HSE06 predicts that As substituting for Mg in MgAl2O4 [Cmcm] (1 in 6) has a theoretical largest eigenvalue gap in the neighborhood of the Fermi level of 2.857 eV, a theoretical HOMO-LUMO gap of 2.130 eV, a net magnetic moment of the simulation cell (spin only) of 1 Bohr magnetons and a largest local magnetic moment (spin contribution) of 0.273 Bohr magnetons.

PBEsol gives N incorporated on the O sublattice (site 3 of 3) in HfLa2MgO6 [P2_1/c, no. 14] (8.33% N substitution) a theoretical largest eigenvalue gap in the neighborhood of the Fermi level of 3.236 eV and a theoretical HOMO-LUMO gap of 0.271 eV.